| crystal | system | functional | remark | result |
|---|---|---|---|---|
| the aqueous cleavage of the Si-O bond of Si(OSiH3)(OH)2-OSiH3 (a cluster model of SiO2) by water | 3 further explicit waters, in pure water, associative path | ωB97M-V/SMD//B3LYP-D4 | this method missed its lab check | electronic energy ΔE of the third reaction intermediate (adduct) measured from the separated reactants 13.1 kJ mol⁻¹; electronic energy of the fourth saddle point (Si–O dissociation step) relative to the separated-reactant asymptote 16.7 kJ mol⁻¹; electronic energy change from the isolated reactants to the product complex -26.8 kJ mol⁻¹ |
| Ru(tmm) adsorbed on Al-terminated RuAl(100) precovered with 1.9 tmm per nm² | 1.07 nm² cell, tmm: trimethylenemethane | rev-vdW-DF2 | - | nearest surface Al distance from adsorbate Ru 2.39 Å; shortest bond between an Ru atom of the adsorbate and an Ru atom of the surface 2.79 Å; maximum Ru-C bond length within the adsorbate 2.24 Å; d_C–C of the adsorbed species 1.44 Å |